{"formula": "Si", "case": "substitutional Al impurity neighboring a substitutional Te impurity (AlSi–TeSi), net spin 0 μB at charge +1 and 1 μB at charge 0", "xc": "DD-r²SCAN", "remark": "depends on the cell's size; such values missed their lab check", "reorganisation energy λ for q = +1, starting at the q = 0 equilibrium geometry [eV]": 0.04, "Huang–Rhys S of the final charge state +1 after a vertical transition at the geometry of charge state 0": 2.0, "effective phonon frequency ħΩ for charge state +1 in the +1/0 configuration coordinate diagram [meV]": 19, "reorganisation energy λ for q = 0, starting at the q = +1 equilibrium geometry [eV]": 0.03, "Huang–Rhys S of the final charge state 0 after a vertical transition at the geometry of charge state +1": 1.8, "effective phonon frequency ħΩ for charge state 0 in the +1/0 configuration coordinate diagram [meV]": 16}
{"formula": "4H-CSi", "sg": "P63mc", "case": "Al dopant on a Si site neighboring a Si-on-C antisite defect (AlSi–SiC), on the quasi-cubic site of C and the quasi-cubic site of Si, net spin 0 μB at charge +1 and 1 μB at charge 0", "xc": "DD-r²SCAN", "remark": "such values missed their lab check", "reorganisation energy λ for q = +1, starting at the q = 0 equilibrium geometry [eV]": 0.45, "Huang–Rhys S of the final charge state +1 after a vertical transition at the geometry of charge state 0": 11, "effective phonon frequency ħΩ for charge state +1 in the +1/0 configuration coordinate diagram [meV]": 36, "reorganisation energy λ for q = 0, starting at the q = +1 equilibrium geometry [eV]": 0.49, "Huang–Rhys S of the final charge state 0 after a vertical transition at the geometry of charge state +1": 12, "effective phonon frequency ħΩ for charge state 0 in the +1/0 configuration coordinate diagram [meV]": 36}
{"formula": "monoclinic HfO2", "sg": "P21/c", "case": "In on Hf's site next to interstitial H, net spin 1 μB at charge +1 and 0 μB at charge 0", "xc": "HISS", "remark": "from an extrapolated curve; such values missed their lab check", "reorganisation energy λ for q = +1, starting at the q = 0 equilibrium geometry [eV]": 1.36, "Huang–Rhys S of the final charge state +1 after a vertical transition at the geometry of charge state 0": 41}